crystal  symmetry  system  functional  remark  formation energy [eV/atom]
tin tungsten oxide (SnWO5)  Amm2, orthorhombic  -  DFT-r2SCAN  doubtful: it includes the strain energy of another functional's geometry  -1.93
LaPt5 intermetallic  P6/mmm, hexagonal  -  DFT-PBEsol  -  -0.74
ordered In0.5Ga0.5Sb  P3m1, trigonal  -  DFT-PBEsol  -  -0.07
ordered LuGa0.5Al0.5O3  R3, rhombohedral  -  DFT-PBE  -  -2.90
CaCo2B2O6  I4cm, tetragonal  -  PBE+U  -  -2.37
ordered Si0.5Sn0.5  P63mc, hexagonal  -  r2SCAN+rVV10  -  0.17
yttrium scandium nitride (YSc2N3)  P4/mmm, tetragonal  -  DFT (LDA)  -  -2.18
gallium aluminum nitride (Ga2AlN3)  P3m1, trigonal  ordered P3m1 structure with 33% unlike-atom pairs  PW91  doubtful: it includes the strain energy of another functional's geometry  -0.82
Ta2MoN3  P-6m2  -  DFT-PBE  doubtful: it includes the strain energy of another functional's geometry  -0.82
IrPt3Al6 intermetallic  P3m1, trigonal  -  DFT-PBE  doubtful: it includes the strain energy of another functional's geometry  -0.92
NbSn2S3Se3  P3m1, trigonal  -  rev-vdW-DF2  -  -0.58
Pb3Sn2S2Se3  R3m, rhombohedral  -  DFT-PBEsol  -  -0.50
MnGaSe2Br  P2/m  -  DFT-PBE  not the ground state; doubtful: it includes the strain energy of another functional's geometry  -0.34
tantalum hafnium selenide (TaHfSe4)  P2/m, monoclinic  -  DFT (LDA)  -  -1.06
ordered Hf0.25Zr0.75Se2  Pmm2, orthorhombic  -  DFT-PBE  -  -1.07
europium zinc germanide (Eu3Zn6Ge2)  Im-3m, cubic  -  PBE+U  -  -0.26